[DD-r²SCAN] monoclinic HfO2, P atom occupying an O lattice site (P_O), O site with 4 Hf ligands, mean bond length 2.20 Å, net spin moment 1 μB when the charge is +4 and 0 μB when it is +3 (remark: it has rearranged away from the named sites; one charge is never the lowest (negative U); such values missed their lab check): vertical luminescence energy for conduction-band electron capture, initial defect charge +4 = 3.39 eV, vertical optical ionization energy, electron to the conduction band, initial charge state +3 = 5.37 eV